Computed values

[PW91] ordered Cd0.25Mg0.75S (Amm2): cell volume per atom = 25.4 Å3/atom
[PBE+D3(BJ)] ordered In0.25Ga0.75Te (P3m1): cell volume per atom = 31.1 Å3/atom